{"formula": "α-Ti", "sg": "P63/mmc", "case": "Pd substituting for Ti, 1 in 36", "xc": "DFT-r2SCAN", "substitutional energy [eV]": -0.76}
{"formula": "Cu4Ag5", "sg": "P31m", "xc": "N12", "density of states N(E) averaged over approximately E_F ± 0.2 eV [states/eV per atom]": 0.241}